{"compound": "C₁₀H₇Br₅O", "space_group": "P1̄, no. 2", "method": "r²SCAN with spin–orbit coupling", "hole-band spin splitting [meV]": 0.00, "VB spin-splitting coefficient α [eV Å]": 0.00, "conduction band spin-splitting energy [meV]": 0.00, "conduction band spin splitting parameter αc [eV Å]": 0.00}
{"compound": "C₁₀H₂₁ClN₂O", "space_group": "P2₁, no. 4", "method": "r²SCAN with spin–orbit coupling", "hole-band spin splitting [meV]": 0.00, "conduction band spin-splitting energy [meV]": 0.00}
{"compound": "HgAs", "space_group": "R-3m", "method": "r²SCAN with spin–orbit coupling", "hole-band spin splitting [meV]": 0.00, "VB spin-splitting coefficient α [eV Å]": 0.00, "conduction band spin-splitting energy [meV]": 0.00, "conduction band spin splitting parameter αc [eV Å]": 0.00}
{"compound": "Ac₂Br₂MgN₂", "space_group": "I4/mmm, no. 139", "method": "r²SCAN with spin–orbit coupling", "hole-band spin splitting [meV]": 0.00, "VB spin-splitting coefficient α [eV Å]": 0.00, "conduction band spin-splitting energy [meV]": 0.00, "conduction band spin splitting parameter αc [eV Å]": 0.00}
{"compound": "BiSe₃Y", "space_group": "P2₁/m, no. 11", "method": "r²SCAN with spin–orbit coupling", "hole-band spin splitting [meV]": 0.00, "VB spin-splitting coefficient α [eV Å]": 0.00, "conduction band spin-splitting energy [meV]": 0.00, "conduction band spin splitting parameter αc [eV Å]": 0.00}
{"compound": "ClK₃O", "space_group": "Pnma, no. 62", "method": "r²SCAN with spin–orbit coupling", "hole-band spin splitting [meV]": 0.00, "VB spin-splitting coefficient α [eV Å]": 0.00, "conduction band spin-splitting energy [meV]": 0.00, "conduction band spin splitting parameter αc [eV Å]": 0.00}
{"compound": "C₉H₁₁O₃N", "space_group": "P1, no. 1", "method": "r²SCAN with spin–orbit coupling", "hole-band spin splitting [meV]": 0.00, "conduction band spin-splitting energy [meV]": 0.00}
{"compound": "Na3VO2(HIO6)·5H2O", "space_group": "P-1", "method": "r²SCAN with spin–orbit coupling", "hole-band spin splitting [meV]": 0.00, "VB spin-splitting coefficient α [eV Å]": 0.00, "conduction band spin-splitting energy [meV]": 0.00, "conduction band spin splitting parameter αc [eV Å]": 0.00}
{"compound": "columbite-type O₂Sn", "method": "r²SCAN with spin–orbit coupling", "hole-band spin splitting [meV]": 0.00, "VB spin-splitting coefficient α [eV Å]": 0.00, "conduction band spin-splitting energy [meV]": 0.00, "conduction band spin splitting parameter αc [eV Å]": 0.00}
{"compound": "In₂LiPaS₆", "space_group": "R3, no. 146", "method": "r²SCAN with spin–orbit coupling", "hole-band spin splitting [meV]": 60, "conduction band spin-splitting energy [meV]": 43}
{"compound": "K₂O₆SnTe", "space_group": "R3, no. 146", "method": "r²SCAN with spin–orbit coupling", "hole-band spin splitting [meV]": 9, "conduction band spin-splitting energy [meV]": 0.00}
{"compound": "C12H11BrN2O", "space_group": "P-1", "method": "r²SCAN with spin–orbit coupling", "hole-band spin splitting [meV]": 0.00, "VB spin-splitting coefficient α [eV Å]": 0.00, "conduction band spin-splitting energy [meV]": 0.00, "conduction band spin splitting parameter αc [eV Å]": 0.00}
{"compound": "CaCl2F2", "space_group": "C2/m", "method": "r²SCAN with spin–orbit coupling", "hole-band spin splitting [meV]": 0.00, "VB spin-splitting coefficient α [eV Å]": 0.00, "conduction band spin-splitting energy [meV]": 0.00, "conduction band spin splitting parameter αc [eV Å]": 0.00}
{"compound": "Ga₂O₄Sn", "space_group": "Ama2, no. 40", "method": "r²SCAN with spin–orbit coupling", "hole-band spin splitting [meV]": 0.00, "conduction band spin-splitting energy [meV]": 0.00, "conduction band spin splitting parameter αc [eV Å]": 0.05}
{"compound": "C₁₃H₁₆O₄", "space_group": "P2₁, no. 4", "method": "r²SCAN with spin–orbit coupling", "hole-band spin splitting [meV]": 0.00, "conduction band spin-splitting energy [meV]": 0.00}
{"compound": "CH₆F₆N₃P", "space_group": "R3̄m, no. 166", "method": "r²SCAN with spin–orbit coupling", "hole-band spin splitting [meV]": 0.00, "VB spin-splitting coefficient α [eV Å]": 0.00, "conduction band spin-splitting energy [meV]": 0.00, "conduction band spin splitting parameter αc [eV Å]": 0.00}
{"compound": "BaCuGaP₂", "space_group": "C2/m, no. 12", "method": "r²SCAN with spin–orbit coupling", "hole-band spin splitting [meV]": 0.00, "VB spin-splitting coefficient α [eV Å]": 0.00, "conduction band spin-splitting energy [meV]": 0.00, "conduction band spin splitting parameter αc [eV Å]": 0.00}
{"compound": "S₂Sb₂Te", "space_group": "C2/m, no. 12", "method": "r²SCAN with spin–orbit coupling", "hole-band spin splitting [meV]": 0.00, "VB spin-splitting coefficient α [eV Å]": 0.00, "conduction band spin-splitting energy [meV]": 0.00, "conduction band spin splitting parameter αc [eV Å]": 0.00}
{"compound": "ZnSeO3", "space_group": "Pbca", "method": "r²SCAN with spin–orbit coupling", "hole-band spin splitting [meV]": 0.00, "VB spin-splitting coefficient α [eV Å]": 0.00, "conduction band spin-splitting energy [meV]": 0.00, "conduction band spin splitting parameter αc [eV Å]": 0.00}
{"compound": "Cl₆NaRbZr", "space_group": "P3̄1c, no. 163", "method": "r²SCAN with spin–orbit coupling", "hole-band spin splitting [meV]": 0.00, "VB spin-splitting coefficient α [eV Å]": 0.00, "conduction band spin-splitting energy [meV]": 0.00, "conduction band spin splitting parameter αc [eV Å]": 0.00}
{"compound": "CsKO₃Sn₂", "space_group": "R3̄m, no. 166", "method": "r²SCAN with spin–orbit coupling", "hole-band spin splitting [meV]": 0.00, "VB spin-splitting coefficient α [eV Å]": 0.00, "conduction band spin-splitting energy [meV]": 0.00, "conduction band spin splitting parameter αc [eV Å]": 0.00}
{"compound": "HfS₄Te", "space_group": "P2/m, no. 10", "method": "r²SCAN with spin–orbit coupling", "hole-band spin splitting [meV]": 0.00, "VB spin-splitting coefficient α [eV Å]": 0.00, "conduction band spin-splitting energy [meV]": 0.00, "conduction band spin splitting parameter αc [eV Å]": 0.00}
{"compound": "BiZnO2F", "space_group": "P4mm", "method": "r²SCAN with spin–orbit coupling", "hole-band spin splitting [meV]": 0.00, "conduction band spin-splitting energy [meV]": 110, "conduction band spin splitting parameter αc [eV Å]": 1.2}
{"compound": "CsMgPbRb", "space_group": "P2₁/m, no. 11", "method": "r²SCAN with spin–orbit coupling", "hole-band spin splitting [meV]": 0.00, "VB spin-splitting coefficient α [eV Å]": 0.00, "conduction band spin-splitting energy [meV]": 0.00, "conduction band spin splitting parameter αc [eV Å]": 0.00}